We ran r²SCAN on GaAs (space group No. 216) (under uniaxial compression along [110], all other stress components relaxed) (remark: past the first instability in r2SCAN) and found that its transverse strain ε_[001] under an applied compressive strain of 16% is 5.9 %, its transverse strain ε_[001] under an applied compressive strain of 16.6% is 5.9 % and its transverse strain ε_[001] under an applied compressive strain of 18% is 5.8 %.